DFT results

DFT (PBEsol) run on Sr4PbS5 (space group I4/mmm) finished: C13 = 18.44 GPa, C33 = 126.2 GPa, C44 = 22.61 GPa, ν_VRH = 0.248, polycrystalline longitudinal sound velocity = 4.677 km/s, transverse sound velocity vt of the polycrystalline aggregate = 2.708 km/s
TASK run on Ga2AlN2P (space group Imm2), biaxial ε∥ = +0.5%, (100) plane finished: theoretical bandgap energy = 0.97 eV